{"formula": "Ca2SiB2O7", "sg": "P21", "xc": "r2SCAN", "formation energy [eV per atom]": -3.04}